pair of neutral Mg and Ta atoms in vacuum, lowest electronic state found, head-on collision, by centre-of-mass energy / scalar-relativistic ωB97M-V (remark: not checked against measurements; lacks spin-orbit coupling, which matters here) / classical turning point at 1 eV 2.284 angstrom / classical turning point at 3 eV 2.014 angstrom / classical turning point at 10 eV 1.646 angstrom / classical turning point at 30 eV 1.323 angstrom / classical turning point at 100 eV 1.020 angstrom
pair of neutral K and Zr atoms in vacuum, lowest electronic state found, head-on collision, by centre-of-mass energy / scalar-relativistic ωB97M-V (remark: not checked against measurements) / classical turning point at 1 eV 2.292 angstrom / classical turning point at 3 eV 2.010 angstrom / classical turning point at 10 eV 1.694 angstrom / classical turning point at 30 eV 1.398 angstrom / classical turning point at 100 eV 1.074 angstrom / classical turning point at 300 eV 0.814 angstrom
pair of neutral H and Ag atoms in vacuum, lowest electronic state found, head-on collision, by centre-of-mass energy / scalar-relativistic PBE0 (remark: not checked against measurements) / classical turning point at 1000 eV 0.1944 angstrom / classical turning point at 3000 eV 0.1044 angstrom
pair of neutral Mg and Y atoms in vacuum, lowest electronic state found, head-on collision, by centre-of-mass energy / scalar-relativistic CCSD(T) (remark: not checked against measurements) / classical turning point at 30 eV 1.339 angstrom / classical turning point at 100 eV 0.996 angstrom / classical turning point at 300 eV 0.718 angstrom / classical turning point at 1000 eV 0.4958 angstrom / classical turning point at 3000 eV 0.3231 angstrom
pair of neutral Os and Bi atoms in vacuum, lowest electronic state found, head-on collision, by centre-of-mass energy / scalar-relativistic ωB97M-V (remark: not checked against measurements; lacks spin-orbit coupling, which matters here) / classical turning point at 1 eV 2.049 angstrom / classical turning point at 3 eV 1.959 angstrom / classical turning point at 10 eV 1.797 angstrom / classical turning point at 30 eV 1.588 angstrom / classical turning point at 100 eV 1.308 angstrom
pair of neutral Nb and Ta atoms in vacuum, lowest electronic state found, head-on collision, by centre-of-mass energy / scalar-relativistic MP2 (remark: not checked against measurements) / classical turning point at 300 eV 0.929 angstrom / classical turning point at 1000 eV 0.701 angstrom / classical turning point at 3000 eV 0.518 angstrom
pair of neutral K and Tl atoms in vacuum, lowest electronic state found, head-on collision, by centre-of-mass energy / scalar-relativistic CCSD(T) (remark: not checked against measurements; lacks spin-orbit coupling, which matters here) / classical turning point at 1 eV 2.487 angstrom / classical turning point at 3 eV 2.174 angstrom / classical turning point at 10 eV 1.812 angstrom / classical turning point at 30 eV 1.484 angstrom / classical turning point at 100 eV 1.150 angstrom
an isolated pair of neutral S and W atoms, lowest electronic state found, head-on collision, by centre-of-mass energy / scalar-relativistic ωB97M-V (remark: not checked against measurements) / classical turning point at 1000 eV 0.580 angstrom / classical turning point at 3000 eV 0.4101 angstrom
pair of neutral Ar and V atoms in vacuum, lowest electronic state found, head-on collision, by centre-of-mass energy / scalar-relativistic LDA (remark: not checked against measurements) / classical turning point at 1 eV 1.942 angstrom / classical turning point at 3 eV 1.755 angstrom / classical turning point at 10 eV 1.502 angstrom / classical turning point at 30 eV 1.232 angstrom / classical turning point at 100 eV 0.930 angstrom / classical turning point at 300 eV 0.707 angstrom
pair of neutral Al and Rb atoms in vacuum, lowest electronic state found, head-on collision, by centre-of-mass energy / scalar-relativistic MP2 (remark: not checked against measurements) / classical turning point at 1000 eV 0.501 angstrom / classical turning point at 3000 eV 0.3268 angstrom
an isolated pair of neutral P and Co atoms, lowest electronic state found, head-on collision, by centre-of-mass energy / scalar-relativistic MP2 (remark: not checked against measurements; far from CCSD(T), as second order isn't enough) / classical turning point at 1 eV 1.445 angstrom / classical turning point at 3 eV 1.395 angstrom / classical turning point at 10 eV 1.276 angstrom
pair of neutral Rb and Ru atoms in vacuum, lowest electronic state found, head-on collision, by centre-of-mass energy / scalar-relativistic PBE0 (remark: not checked against measurements) / classical turning point at 1000 eV 0.654 angstrom / classical turning point at 3000 eV 0.4667 angstrom
an isolated pair of neutral Sc and Pt atoms, lowest electronic state found, head-on collision, by centre-of-mass energy / scalar-relativistic ωB97M-V (remark: not checked against measurements) / classical turning point at 300 eV 0.853 angstrom / classical turning point at 1000 eV 0.632 angstrom / classical turning point at 3000 eV 0.4497 angstrom
an isolated pair of neutral V and Bi atoms, lowest electronic state found, head-on collision, by centre-of-mass energy / scalar-relativistic Hartree-Fock (remark: not checked against measurements; lacks spin-orbit coupling, which matters here) / classical turning point at 1 eV 2.363 angstrom / classical turning point at 3 eV 2.133 angstrom / classical turning point at 10 eV 1.816 angstrom / classical turning point at 30 eV 1.509 angstrom / classical turning point at 100 eV 1.189 angstrom / classical turning point at 300 eV 0.908 angstrom
pair of neutral Y and Zr atoms in vacuum, lowest electronic state found, head-on collision, by centre-of-mass energy / scalar-relativistic PBE0 (remark: not checked against measurements) / classical turning point at 1 eV 1.925 angstrom / classical turning point at 3 eV 1.826 angstrom / classical turning point at 10 eV 1.651 angstrom / classical turning point at 30 eV 1.434 angstrom / classical turning point at 100 eV 1.161 angstrom / classical turning point at 300 eV 0.908 angstrom
pair of neutral N and Hg atoms in vacuum, lowest electronic state found, head-on collision, by centre-of-mass energy / scalar-relativistic PBE0 (remark: not checked against measurements) / classical turning point at 1000 eV 0.4795 angstrom / classical turning point at 3000 eV 0.3208 angstrom
an isolated pair of neutral O and F atoms, lowest electronic state found, head-on collision, by centre-of-mass energy / scalar-relativistic r²SCAN (remark: not checked against measurements) / classical turning point at 3000 eV 0.1465 angstrom
pair of neutral B and Kr atoms in vacuum, lowest electronic state found, head-on collision, by centre-of-mass energy / scalar-relativistic Hartree-Fock (remark: not checked against measurements) / classical turning point at 1000 eV 0.3653 angstrom / classical turning point at 3000 eV 0.2178 angstrom
pair of neutral Be and Mg atoms in vacuum, lowest electronic state found, head-on collision, by centre-of-mass energy / scalar-relativistic r²SCAN (remark: not checked against measurements) / classical turning point at 1 eV 2.036 angstrom / classical turning point at 3 eV 1.703 angstrom / classical turning point at 10 eV 1.262 angstrom / classical turning point at 30 eV 0.879 angstrom / classical turning point at 100 eV 0.603 angstrom / classical turning point at 300 eV 0.4044 angstrom
an isolated pair of neutral P and Re atoms, lowest electronic state found, head-on collision, by centre-of-mass energy / scalar-relativistic PBE0 (remark: not checked against measurements; lacks spin-orbit coupling, which matters here) / classical turning point at 1 eV 1.667 angstrom / classical turning point at 3 eV 1.612 angstrom / classical turning point at 10 eV 1.484 angstrom / classical turning point at 30 eV 1.299 angstrom / classical turning point at 100 eV 1.040 angstrom / classical turning point at 300 eV 0.809 angstrom
pair of neutral S and Te atoms in vacuum, lowest electronic state found, head-on collision, by centre-of-mass energy / scalar-relativistic r²SCAN (remark: not checked against measurements) / classical turning point at 1 eV 1.769 angstrom / classical turning point at 3 eV 1.709 angstrom / classical turning point at 10 eV 1.575 angstrom / classical turning point at 30 eV 1.378 angstrom / classical turning point at 100 eV 1.092 angstrom / classical turning point at 300 eV 0.824 angstrom
an isolated pair of neutral F and Zn atoms, lowest electronic state found, head-on collision, by centre-of-mass energy / scalar-relativistic MP2 (remark: not checked against measurements) / classical turning point at 1 eV 1.356 angstrom / classical turning point at 3 eV 1.301 angstrom / classical turning point at 10 eV 1.184 angstrom / classical turning point at 30 eV 1.025 angstrom / classical turning point at 100 eV 0.808 angstrom / classical turning point at 300 eV 0.592 angstrom
pair of neutral Cr and Rh atoms in vacuum, lowest electronic state found, head-on collision, by centre-of-mass energy / scalar-relativistic r²SCAN (remark: not checked against measurements) / classical turning point at 1 eV 1.645 angstrom / classical turning point at 3 eV 1.563 angstrom / classical turning point at 10 eV 1.411 angstrom / classical turning point at 30 eV 1.233 angstrom / classical turning point at 100 eV 1.010 angstrom / classical turning point at 300 eV 0.802 angstrom
pair of neutral Sr and Mo atoms in vacuum, lowest electronic state found, head-on collision, by centre-of-mass energy / scalar-relativistic MP2 (remark: not checked against measurements; less sure, as one determinant describes the pair poorly) / classical turning point at 1 eV 2.480 angstrom / classical turning point at 3 eV 2.006 angstrom
an isolated pair of neutral Na and Cs atoms, lowest electronic state found, head-on collision, by centre-of-mass energy / scalar-relativistic MP2 (remark: not checked against measurements) / classical turning point at 1000 eV 0.526 angstrom
pair of neutral Cr and Co atoms in vacuum, lowest electronic state found, head-on collision, by centre-of-mass energy / scalar-relativistic PBE0 (remark: not checked against measurements) / classical turning point at 1000 eV 0.512 angstrom / classical turning point at 3000 eV 0.3545 angstrom
an isolated pair of neutral Y and Tc atoms, lowest electronic state found, head-on collision, by centre-of-mass energy / scalar-relativistic ωB97M-V (remark: not checked against measurements) / classical turning point at 1000 eV 0.661 angstrom / classical turning point at 3000 eV 0.4701 angstrom
an isolated pair of neutral Cd and Ir atoms, lowest electronic state found, head-on collision, by centre-of-mass energy / scalar-relativistic ωB97M-V (remark: not checked against measurements) / classical turning point at 300 eV 0.986 angstrom / classical turning point at 1000 eV 0.744 angstrom / classical turning point at 3000 eV 0.548 angstrom
pair of neutral He and Ni atoms in vacuum, lowest electronic state found, head-on collision, by centre-of-mass energy / scalar-relativistic ωB97M-V (remark: not checked against measurements) / classical turning point at 1 eV 1.470 angstrom / classical turning point at 3 eV 1.178 angstrom / classical turning point at 10 eV 0.948 angstrom / classical turning point at 30 eV 0.747 angstrom / classical turning point at 100 eV 0.527 angstrom / classical turning point at 300 eV 0.3614 angstrom
pair of neutral Fe and Ir atoms in vacuum, lowest electronic state found, head-on collision, by centre-of-mass energy / scalar-relativistic r²SCAN (remark: not checked against measurements; lacks spin-orbit coupling, which matters here) / classical turning point at 1 eV 1.649 angstrom / classical turning point at 3 eV 1.591 angstrom / classical turning point at 10 eV 1.461 angstrom / classical turning point at 30 eV 1.279 angstrom / classical turning point at 100 eV 1.060 angstrom
pair of neutral Cu and Rb atoms in vacuum, lowest electronic state found, head-on collision, by centre-of-mass energy / scalar-relativistic CCSD(T) (remark: not checked against measurements) / classical turning point at 1 eV 1.965 angstrom / classical turning point at 3 eV 1.790 angstrom / classical turning point at 10 eV 1.538 angstrom / classical turning point at 30 eV 1.292 angstrom / classical turning point at 100 eV 1.023 angstrom / classical turning point at 300 eV 0.805 angstrom
pair of neutral Ag and In atoms in vacuum, lowest electronic state found, head-on collision, by centre-of-mass energy / scalar-relativistic PBE0 (remark: not checked against measurements) / classical turning point at 1 eV 2.047 angstrom / classical turning point at 3 eV 1.933 angstrom / classical turning point at 10 eV 1.731 angstrom / classical turning point at 30 eV 1.501 angstrom / classical turning point at 100 eV 1.227 angstrom / classical turning point at 300 eV 0.967 angstrom